monoclinic Sr3Ga2P4 (space group C2/c, No. 15) by r²SCAN → ΔHf -1.05 eV/atom
monoclinic Cu2InTe3 (13-3) (space group Cc, No. 9) by r²SCAN+rVV10 → surface energy γ 0.54 J m-2
orthorhombic Sc7Si2Te2 (space group Imm2, No. 44) by r²SCAN → cell volume per atom 22.2 Å3/atom
orthorhombic FeIr5 (space group Cmmm, No. 65) by r²SCAN → elongation ratio of the Wulff shape 1.01, Wulff shape flatness 1.01, area-averaged γ of the equilibrium crystal shape (ECS) 2.58 J m-2, formation energy of a 5 nm nanoparticle 0.229 eV/atom, sphericity of the Wulff shape 0.92
PbPtS (space group P213) by G0W0@r²SCAN (with r²SCAN's spin-orbit coupling added) → theoretical lowest direct G₀W₀ quasiparticle gap including SOC 0.65 eV, theoretical minimum direct gap minus fundamental gap from G0W0 with spin-orbit coupling 0.33 eV
tetragonal ordered CdTe0.5S0.5 (space group P-4m2, No. 115) by HSE06 → theoretical direct gap Eg^dir 1.38 eV
orthorhombic Hf(CN2)2 (space group Pbcn, No. 60) by r²SCAN+rVV10 → cell volume per atom 15.0 Å3/atom
orthorhombic SrSnN2 (space group Pna21, No. 33) by HSE06 → cell volume per atom 17.9 Å3/atom
Zr2AlC MAX phase (space group P63/mmc) by PBEsol → cell volume per atom 17.0 Å3/atom
tetragonal MgHgZn2Se4 (space group I-42m, No. 121), F interstitial by r²SCAN+rVV10 → ΔV on adding one F atom 2.1 Å^3, change in the cell's net magnetic moment due to a single fluorine interstitial 0.00 μB
Zn2Sn2AsP3 (space group C2) by HSE06 → theoretical VBM–CBM gap 1.40 eV
tetragonal La2PdAl4Ge2 (space group I4/mmm, No. 139) by r²SCAN → ΔHf -0.73 eV/atom
Hf6GaSb2 (space group P-62m) by PBEsol → shear modulus 66 GPa, Young's modulus of elasticity 168 GPa
rhombohedral InSbO3 (space group R-3, No. 148) by vdW-DF-cx → net magnetization 0.00 Bohr magnetons per atom
Nb5W4 (space group I4/mmm), (110) surface by r²SCAN → electron work function 4.64 eV
trigonal CoAs2O6 (10-12) (space group P-31m, No. 162) by HSE06, as a correction to r²SCAN+rVV10 (remark: about 1.1 eV less on a face of like energy) → HSE06 depth of the valence band maximum below the vacuum level 8.44 eV, EA (HSE06, most stable surface) 4.44 eV
tetragonal Ti2Sn3O10 (space group P42/mnm, No. 136) by r²SCAN → ρ 5.93 g/cc, decomposition energy (negative if stable) 36 meV/atom, cohesive energy 5.59 eV/atom
NaCuTiS3 (space group Pnma) by r²SCAN+rVV10 → cell volume per atom 18.0 Å3/atom
orthorhombic HfNb3 (011) (space group Immm, No. 71) by r²SCAN → surface energy γ 2.15 J m-2
monoclinic Ag2CdSiSe3S (space group Cm, No. 8) by HSE06+D3 → cell volume per atom 23.8 Å3/atom
orthorhombic CaGa2S4 (space group Cccm, No. 66) by r²SCAN → net magnetization 0.00 Bohr magnetons per atom
orthorhombic Sc5As4Se (space group Immm, No. 71) by r²SCAN → ρ 4.89 g/cc, decomposition energy (negative if stable) 3 meV/atom, cohesive energy 5.10 eV/atom, density of states at the Fermi level 0.20 per eV per atom
hexagonal TlNi3S3 (space group P63/m, No. 176) by r²SCAN → net magnetization 0.00 Bohr magnetons per atom
6H-BaFeO3 by r²SCAN → ρ 6.42 g/cc, decomposition energy (negative if stable) 23 meV/atom, cohesive energy 5.28 eV/atom, density of states at the Fermi level 0.22 per eV per atom [observed: BaFeO3 (perovskite type): density = 6.303 g/cm³ (X-ray cell volume)]
Cu31Si4Cl (space group Pmm2), no spin by r²SCAN → cell volume per atom 11.8 Å3/atom
HfZr4C5 (space group I4/mmm), (001) surface by r²SCAN → surface energy γ 1.70 J m-2
monoclinic In12RuV3O28 (space group Cm, No. 8) by r²SCAN → B0 163 GPa
cubic ScMg3 (space group Pm-3m, No. 221) by r²SCAN → average energy of a set of vacancies 1.47 eV
monoclinic Hf6C5O (111) (space group C2/m, No. 12) by r²SCAN → meta-GGA (r2SCAN) adsorption energy for *F -2.898 eV
spinel CuCr2Se4 (100) by r²SCAN (remark: on the CrSe2 side of (100), O next to Cr, H to Se) → energy barrier for H2O dissociation from the molecularly adsorbed state (r²SCAN) 1.19 eV, ΔE‡_diss from H2O(g) (r²SCAN) 0.36 eV, H2O dissociated-state energy with the fragments next to each other (r2SCAN meta-GGA) 0.05 eV, transition-state energy ETS for dissociative adsorption of H2O (r²SCAN) 0.365 eV
monoclinic Ba7Bi4O (space group C2/m, No. 12) by HSE06 → theoretical VBM–CBM gap 1.33 eV
rhombohedral KSbTe2 (10-17) (space group R-3m, No. 166) by r²SCAN+rVV10 → surface energy γ 0.35 J m-2